With GGA-PBE, we obtain for a two-dimensional structure of SnGeSeTe (uniaxially strained in-plane by -0.8%, normal to a shortest lattice vector) a calculated band gap of 0.73 eV.
With PBE+D3(BJ), we obtain for trigonal GaIn3Se3S (space group P3m1) (-1% (0001) biaxial strain) a volume of 26.9 Å³ per atom.
With LDA, we obtain for vanadium dioxide(R) (+3% [100] uniaxial strain) a net moment of 0.28 μB per atom.
With r²SCAN, we obtain for rhombohedral hafnium silicate (HfSiO4) (space group R-3m) (remark: doubtful) a hole mass (harmonic mean over directions) of 1.941 m_e.